pristine Ru(0001), Cl atom (bonded to Nb, and to 2 Ru of the surface; one of 2 alike) of intact adsorbed NbCl5, surface coverage 0.99 nm⁻² | PBEsol ΔSCF on r2SCAN+rVV10 geometries (remark: not checked against measurements) | core-level Cl 2p3/2 binding-energy shift (relative to Cl bonded to Nb in gaseous NbCl5, 2.32 Å from its heavy neighbour, after adding the adsorbate-free surface's work function): -1.35 eV
amorphous SiO2 after drying, with 1.4 free OH/nm² and exposed, strained Si centers, Cl atom (in Cl4MoO; bonded to Mo; accepting an H bond from O; one of 4 alike) of reacted MoOCl4 (inserted into a surface Si-O bond), surface coverage 0.69 nm⁻² | r2SCAN ΔSCF on r2SCAN+rVV10 geometries (remark: not checked against measurements; one small patch, and a learned potential made the glass; the surface is metastable, as it has a lower form; other products may be lower) | core-level Cl 2p3/2 binding-energy shift (relative to Cl bonded to Mo in gaseous MoOCl4): -1.21 eV | initial-state part of the Cl 2p3/2 shift (relative to Cl bonded to Mo in gaseous MoOCl4): -0.47 eV | final-state (screening) part of the Cl 2p3/2 shift (relative to Cl bonded to Mo in gaseous MoOCl4): -0.74 eV
pristine monoclinic HfO2(-111), Cl atom (bonded to Zr, and to 2 Hf of the surface) of intact adsorbed ZrCl4, surface coverage 0.76 nm⁻² | PBEsol ΔSCF on r2SCAN+rVV10 geometries (remark: not checked against measurements; partly dissociated, with a bond stretched by over 18%) | core-level Cl 2p3/2 binding-energy shift (relative to Cl bonded to Zr in gaseous ZrCl4): -2.23 eV
Mo(110)-(2×1) with 0.5 ML of O in threefold hollow sites, Cl atom (bonded to 3 Mo of the surface) of the adsorbed product of the step HfCl4 → HfCl3* + Cl*, surface coverage 0.89 nm⁻² | RPBE ΔSCF on r2SCAN+rVV10 geometries (remark: not checked against measurements; the product may have lower forms) | core-level Cl 2p3/2 binding-energy shift (relative to Cl bonded to Hf in gaseous HfCl4, after adding the adsorbate-free surface's work function): -2.12 eV